Calculated properties

[HSE06 hybrid DFT] Sr2Pd3ZnGa4 in P-4m2: calculated Eg = 0.00 eV
[PBEsol+D3(BJ)] PbGeGa2F10 in #5: calculated Eg = 3.75 eV
[HSEsol] RbKC2 in Pmmn: calculated Eg = 4.80 eV
[HSE06 hybrid DFT] WMoTiO9 in #99: calculated Eg = 0.00 eV